Calculated properties

compound  space group  system  method  mean outward shift of the defect site's first shell of neighbours [Å]  largest shift of a host atom [Å]
CuO  P4₂/mmc  neutral V_O, calculated in a cell of 32 atoms  GGA-PBE  -0.134  0.137
NbO₅Ta  Pm  neutral V_O (site 5 of 5), calculated in a cell of 28 atoms  GGA-PBEsol  0.305  0.350
cristobalite-type AsBO₄  -  neutral B_As, calculated in a cell of 30 atoms  r²SCAN  -0.258  0.321
ordered Al₀.₂₅In₀.₇₅Sb₀.₂₅As₀.₇₅  R3m  neutral As_In, calculated in a cell of 32 atoms  GGA-PBEsol  -0.034  0.188
As₂Pd₂Sr  P4/nmm  neutral V_Pd (5-fold site), calculated in a cell of 30 atoms  GGA-PBE  -0.041  0.104
AlGa₃In₂Sb₆  P3m1  neutral Al_Ga (site 1 of 3), calculated in a cell of 36 atoms  GGA-PBE  0.002  0.004
rock-salt CaSe  Fm3̄m  neutral V_Ca, calculated in a cell of 32 atoms  GGA-PBEsol  0.053  0.053
Na4Cl3Br  Immm  neutral Cl vacancy (site 1 of 2), under -0.75% of biaxial strain in the (100) plane, 32-atom cell  GGA-PBE  -0.005  0.062
ordered TaWGe₁.₅Si₂.₅  Pm  neutral V_Ta (next to 3 Ge and 7 Si), calculated in a cell of 24 atoms  r²SCAN  -0.064  0.211
Cd₂HgS₃  P3m1  neutral V_S (site 4 of 6), calculated in a cell of 36 atoms  GGA-PBEsol  -0.378  1.136
C₃GeSi₃Sn  P3m1  neutral Si_C (site 3 of 3), calculated in a cell of 32 atoms  GGA-PBEsol  0.236  0.310
LuAu2In  Fm-3m  neutral Lu vacancy, 32-atom cell  r²SCAN  -0.372  0.372
ordered Sc₀.₂₅In₀.₂₅Al₀.₅N  P3m1  neutral V_N (next to 3 Al and 1 Sc), calculated in a cell of 32 atoms  r²SCAN  0.017  0.125
Ga2CS  Cm  neutral C vacancy, under +3.6% of biaxial strain in the (10-10) plane (on the ordered crystal's own axes), 32-atom cell  GGA-PBEsol  0.037  0.258
Ge₂Si₂TiV  F222  neutral v_Ge, calculated in a cell of 36 atoms  r²SCAN  -0.073  0.269
Al₄TaTi  Amm2  neutral V_Al (site 4 of 4), calculated in a cell of 36 atoms  GGA-PBE  -0.025  0.121
ordered Hf₀.₅Zr₀.₅SiO₄  I4̄m2  neutral V_Si (site 1 of 2), calculated in a cell of 36 atoms  GGA-PBE  0.076  0.106
AuAgIn  F-43m  neutral Au-on-Ag antisite, 24-atom cell  GGA-PBEsol  0.009  0.009
silver subfluoride (Ag2F)  P-3m1  neutral Ag vacancy, 27-atom cell  GGA-PBEsol  0.035  0.071
As₃GaIn₂  P3m1  neutral Ga_In (site 2 of 2), calculated in a cell of 24 atoms  GGA-PBEsol  -0.127  0.144
Al₆TaTi  Cmmm  neutral V_Ta, calculated in a cell of 32 atoms  LDA  -0.012  0.128
KNbO₃  Amm2  neutral V_K, calculated in a cell of 30 atoms  GGA-PBEsol  0.027  0.045
ordered MoS₀.₅Se₁.₅  Imm2  neutral V_Mo (next to 2 S and 4 Se), calculated in a cell of 24 atoms  r2SCAN+D3(BJ)  -0.048  0.165
NbVO5  Cc  neutral O vacancy (site 4 of 5), 28-atom cell  GGA-PBE  0.146  0.291